r2SCAN+rVV10 run on ZnAlPO (P1) finished: calculated density = 3.79 g/cm3, energy relative to competing phases = 98 meV/atom, E_coh = 4.49 eV/atom